Calculations on Cu-site Zn (4-fold site) in Cu3InO6 in #65 (1 in every 9 substituted) with PBEsol+DMFT yield a highest long-lived on-site d-electron moment in the paramagnetic (PM) phase of 0.376 Bohr magnetons and a largest instantaneous d-shell moment m_inst of 1.003 Bohr magnetons.